NaLiCdI4 (No. 10)
functional: r2SCAN meta-GGA
mean atomic volume: 34.3 A^3/atom

InGaAs2 (P3m1), on the lattice of InGaSb2
functional: M06-SX
computed VBM–CBM gap: 0.00 eV
observed: unstrained Ga0.5In0.5As (alloy, F-43m): band gap 0.75 eV

hcp nickel (No. 194), sheared by +4.5% between the [1-100] and [11-20] axes
functional: r2SCAN meta-GGA
average nearest-neighbor distance: 2.396 Å
shortest Ni–neighbor distance in the first coordination shell: 2.396 Å
maximum distance from Ni to its first-shell neighbors: 2.491 Å

CaCoRuGe2 (I-4m2)
functional: optB88-vdW
computed VBM–CBM gap: 0.00 eV